First-principles data

Q: What does r2SCAN+rVV10 give for GeClBr (C2/m) (at 2 GPa)?
A: The unit-cell parameter a is 11.59 Å, the b is 3.836 Å, the length of lattice vector c is 7.088 Å, the mass per unit volume is 4.029 g/cm³, the mean nearest-neighbor separation is 2.493 Å and the minimum distance from Ge to its nearest neighbors is 2.399 Å.

Q: What does r²SCAN give for Pd2CuSn (P4/mmm, tetragonal)?
A: The DOS near EF (about ±0.2 eV) is 0.567 states/eV per atom.

Task: estimate the r²SCAN result for Ir2NiCuAl6 (Amm2, orthorhombic) (external pressure of 2.5 GPa).
Answer: DOS near EF (about ±0.2 eV) 0.314 states/eV per atom

Task: estimate the HSE result for LaCo12B6 (R-3m, rhombohedral) (remark: doubtful).
Answer: formation energy per atom -0.2 eV/atom